Calculated properties

Crystal; Space group; Case; Method; Remark; Substitution energy [eV]
Ba3Ag2; R-3; Cs substituting for Ba (14-fold site), 1 in 18; PBEsol; -; 0.76
Hf2TaS4Te2; P3m1; Sb substituting for Te (next to 3 Ta), 1 in 8; HSE06+D3(BJ); doubtful; 0.89